DFT results

Cu$_4$BiSb$_3$S$_8$ (No. 6) | DFT (LDA) (remark: doubtful: it includes the strain energy of another functional's geometry) | energy relative to the composition-weighted average of CuBiS$_2$ and CuSbS$_2$ in their Pnma forms 0.964 meV atom⁻¹